compound  space group  system  method  remark  E_surf [J/m²]
orthorhombic BaCaSn  #62  (001) surface, film thickness 4.8 Å  HSE03  doubtful: it includes the strain energy of another functional's geometry  0.44
rhombohedral Ti2GaC  #166  (11-20) surface, film thickness 6.1 Å  DFT-HSE06  doubtful: it includes the strain energy of another functional's geometry  2.66
tetragonal ZrMnPt2  #139  (100) surface, film thickness 6.0 Å  DFT (LDA)  doubtful: it includes the strain energy of another functional's geometry  2.51
cation-ordered orthorhombic zinc titanium nitride  -  (010) surface, film thickness 13.0 Å  DFT (LDA)  doubtful: it includes the strain energy of another functional's geometry  1.90
tetragonal Sr2MgZn  #123  (110) surface, film thickness 5.5 Å  rMS-RPBEl  doubtful: it includes the strain energy of another functional's geometry  0.42
Co2Pd2Ni  R3m  (11-20) surface, 5.2 Å film  PET-OMat-S (machine-learned potential)  -  1.75
monoclinic CaLaCuTe3  #11  (110) surface, film thickness 7.7 Å  DFT-HSE06  -  0.41
orthorhombic BaInP  #62  (100) surface, film thickness 7.6 Å  PET-OMat-S (machine-learned potential)  -  0.61
orthorhombic Y2Co2Zn  #71  (100) surface, film thickness 8.1 Å  HISS  doubtful: it includes the strain energy of another functional's geometry  1.45
NaTlO2  I41/amd  (001) surface, 9.4 Å film  r2SCAN+D3(BJ)  -  1.18
monoclinic K3BAs2  #15  (110) surface, film thickness 12.6 Å  DFT-HSE06  -  0.22
tetragonal SrHfPt  #129  (100) surface, film thickness 9.3 Å  DFT-HSE06  doubtful: it includes the strain energy of another functional's geometry  1.14
monoclinic Pt2Ni8Ga  #12  (110) surface, film thickness 10.4 Å  MACE-MPA-0 (machine-learned potential)  -  2.34
monoclinic Sc2Ga3AlN6  #12  (100) surface, film thickness 13.6 Å  DFT-HSE06  -  2.25
SrRh2Sn2  I4/mmm  (100) surface, 8.8 Å film  DFT-PBEsol  -  1.18
Ir3PtGa4  P4/mmm  (110) surface, 6.2 Å film  DFT-HSE06  doubtful: it includes the strain energy of another functional's geometry  1.77